compound; space group; case; functional; bond distance r_Ge–Te (bond with the largest elongation, ε_tensile = 0%) [Å]; bond distance r_Ge–Te (bond with the largest elongation, ε_tensile = 1%) [Å]; bond distance r_Ge–Te (bond with the largest elongation, ε_tensile = 2.5%) [Å]
germanium telluride; R3m, No. 160; polar rhombohedral structure, in tension along [2-1-10], other stresses relaxed; DFT (r2SCAN); 3.297; 3.291; 3.288